Calculated properties

According to r2SCAN, FeNb₂C (space group P6₃/mmc, No. 194) has a root-mean-square Fermi velocity of 3.41 10⁵ m/s.